Q: What does MACE-MPA-0 (machine-learned potential) give for Zr3IrRh2Zn3 (P-62m)?
A: The formation energy is -0.63 eV/atom.

Task: estimate the DFT-r2SCAN result for Al2BP3 (I-4m2).
Answer: elastic constant C33 207.9 GPa, elastic constant C44 77.92 GPa, Poisson's ratio (Hill average) 0.242, Vickers hardness (empirical estimate) 10.03 GPa, longitudinal speed of sound in a polycrystal 8.812 km/s and transverse speed of sound in a polycrystal 5.141 km/s

Task: estimate the DFT-PBEsol result for MnCo3B2 (Fmm2).
Answer: net magnetic moment 0.85 μB/atom

Q: What does DFT-PBEsol give for HgCd3S4 (P-4m2) (on the lattice of HgZn3S4)?
A: The mean distance to the nearest neighbour is 2.373 Å and the mean distance from the Cd site to its 4 nearest neighbours is 2.370 Å.

Task: estimate the DFT-PBEsol result for ordered BeTe0.5Se0.5 (Cmmm).
Answer: formation energy -0.49 eV/atom

Q: What does DFT-PBEsol give for SrCd2O3 (P-3m1)?
A: The volume is 14.1 Å³/atom.

Task: estimate the DFT-PBEsol result for La2AgCuSi2 (P-6m2).
Answer: Poisson's ratio (Hill average) 0.281, longitudinal speed of sound in a polycrystal 4.757 km/s, transverse speed of sound in a polycrystal 2.623 km/s and elastic Debye temperature 311.7 K

Q: What does DFT-HSE06 give for Pt2AgIn (P4/mmm)?
A: The volume is 16.7 Å³/atom.